DFT results

When Ag2Br6Te (R-3, rhombohedral) is calculated with r2SCAN+D3(BJ) (remark: doubtful), the hole mass (harmonic mean over directions) is 1.167 m_e.

We ran DFT (PBEsol) on IrSn2 (Fm-3m, cubic) (remark: without LO-TO splitting) and found that its highest zone-center phonon is 152 cm⁻¹.

When InSb3SeTe5 (R3m, rhombohedral) is calculated with rVV10, the lowest optical phonon at the zone centre (negative if imaginary) is 18.99 cm⁻¹.

When CaLa2AlO (P4/mmm) is calculated with SevenNet-0 (machine-learned potential), the elastic constant C44 is 27.73 GPa, the Poisson's ratio (Hill average) is 0.319, the longitudinal speed of sound in a polycrystal is 4.442 km/s, the transverse speed of sound in a polycrystal is 2.292 km/s and the elastic Debye temperature is 263.4 K.

We ran SOGGA11 on CaGa2Ru (P4/mmm, tetragonal) and found that its elastic constant C13 is 48.11 GPa, its elastic constant C33 is 120.8 GPa, its elastic constant C44 is 48.92 GPa, its Poisson's ratio (Hill average) is 0.248, its longitudinal speed of sound in a polycrystal is 4.724 km/s and its transverse speed of sound in a polycrystal is 2.735 km/s.

When Cd2MgTe3 (Pm, monoclinic) is calculated with optB86b-vdW (remark: doubtful: it includes the strain energy of another functional's geometry), the energy of mixing from MgTe and CdTe in the R3m structure is 1.872 meV/atom.

When AlBa2Ga2Si (P-4m2, tetragonal) is calculated with HISS, the computed band gap is 0.0 eV.

We ran HSE06 hybrid DFT on AgHfS4Sc (Imma, orthorhombic) (using the ScAgTiS4 cell parameters) and found that its computed band gap is 1.2 eV.

We ran DFT (PBEsol) on F2INa3 (P-3m1, trigonal) and found that its shear modulus (Hill average) is 14.72 GPa, its Young's modulus (Hill average) is 37.84 GPa, its elastic constant C11 is 53.73 GPa, its elastic constant C12 is 25.99 GPa and its elastic constant C13 is 19.09 GPa.

We ran HSE12 on As2CaCu2 (P-3m1, trigonal) and found that its density of states within about 0.2 eV of the Fermi level is 0.394 states/eV per atom.

We ran DFT (PBEsol) on HfZr2Ru3 (P4/mmm) (-4.5% uniaxial strain along [001], other dimensions held) and found that its density of states within about 0.2 eV of the Fermi level is 0.311 states/eV per atom, its energy relative to the unstrained cell is 41.92 meV/atom and its uniaxial stress, positive in tension is -18.78 GPa.

When C2SiTi (P3m1, trigonal) (at a pressure of 3 GPa) is calculated with DFT (PBEsol), the lowest optical phonon at the zone centre (negative if imaginary) is 203.0 cm⁻¹, the mean lattice thermal conductivity at 300 K is 88.27 W/(m K), the lattice thermal conductivity across the c axis at 300 K is 104.5 W/(m K), the lattice thermal conductivity along the c axis at 300 K is 55.85 W/(m K) and the mean lattice thermal conductivity at 300 K with a single isotope of each element is 94.18 W/(m K).

When MnS (I-4m2, tetragonal) is calculated with HSE06 hybrid DFT, the computed band gap is 3.5 eV.

We ran r2SCAN meta-GGA on HfK2O6Ru (Fm-3m, cubic) (remark: doubtful: the cells may be in different spin or electronic states, so their differences needn't come from the stated change) and found that its magnetic moment is 0.2 μB per atom.

We ran r2SCAN meta-GGA on GeNiZr (P4/nmm, tetragonal) and found that its density of states within about 0.2 eV of the Fermi level is 0.487 states/eV per atom, its Drude plasma energy (mean over directions) is 2.751 eV, its Drude plasma energy (in the basal plane) is 3.072 eV, its Drude plasma energy (along c) is 1.957 eV, its resistivity times mean free path, ρλ (mean over directions) is 19.49 10⁻¹⁶ Ω m² and its resistivity times mean free path, ρλ (in the basal plane) is 15.30 10⁻¹⁶ Ω m².

When PbNi2Sn2O7 (I4/mmm) is calculated with PBEsol+U (remark: not the ground state), the computed band gap is 1.8 eV.

When CaSiTeO6 (P-6c2) is calculated with DFT-LDA, the computed smallest direct gap is 3.457 eV.

We ran HSE06 hybrid DFT on AgAlHfPd (F-43m, cubic) (using the HfPdAgIn cell parameters) and found that its density of states within about 0.2 eV of the Fermi level is 0.339 states/eV per atom and its mean Fermi velocity is 6.085 10⁵ m/s.

We ran SCAN+rVV10 on AlGa3Ru6W2 (I4mm, tetragonal) (remark: doubtful: it includes the strain energy of another functional's geometry) and found that its formation energy is -0.4 eV per atom.

We ran PET-OMat-S (machine-learned potential) on MgNiPdSc (F-43m, cubic) and found that its volume is 16 Å³ per atom.

When InAl7N5AsP2 (Pm) (+1% uniaxial strain along [010]) is calculated with r2SCAN+D3(BJ)+SOC, the computed band gap is 0.2 eV.

We ran DFT (PBEsol) on CaCuSi3 (I4mm, tetragonal) and found that its bulk modulus is 92 GPa.

We ran r2SCAN meta-GGA on BCaPt3 (P4mm, tetragonal) and found that its lattice constant a is 3.990 Å, its lattice constant c is 4.933 Å, its density is 13.45 g/cm³ and its mean distance to the nearest neighbour is 2.265 Å.

When CuPPd (F-43m, cubic) is calculated with DFT-LDA, the formation energy is -0.2 eV per atom.

When WMoPt2 (P4/mmm) is calculated with r2SCAN+SOC (remark: doubtful: it includes the strain energy of another functional's geometry), the formation energy is -0.2 eV per atom.

When In2N5Sc2Y (Cm, monoclinic) is calculated with MACE-MPA-0 (machine-learned potential), the lowest optical phonon at the zone centre (negative if imaginary) is 105.0 cm⁻¹.

When Ag5Cr (Cmmm, orthorhombic) is calculated with WC, the density of states within about 0.4 eV of the Fermi level is 0.314 states/eV per atom and the largest spin moment on one atom is 4.098 μB.

We ran DFT (PBEsol) on Bi2O3 (R-3c, rhombohedral) (remark: without LO-TO splitting) and found that its highest zone-center phonon is 509 cm⁻¹.

We ran TPSS on LiSi2P3 (Imm2) (remark: doubtful: the gap is so narrow that the bands may be inverted) and found that its electron effective mass is 0.33 electron masses.

We ran HSE06 hybrid DFT on B4HfSc (P6/mmm, hexagonal) (1/1 SL) and found that its density of states within about 0.4 eV of the Fermi level is 0.180 states/eV per atom.

We ran HSE06 hybrid DFT on AsBaRu (P4/nmm, tetragonal) (remark: without LO-TO splitting) and found that its highest zone-center phonon is 278 cm⁻¹.

When CdZr2 (P63/mmc, hexagonal) is calculated with DFT (PBEsol), the resistivity times mean free path, ρλ (along c) is 9.682 10⁻¹⁶ Ω m².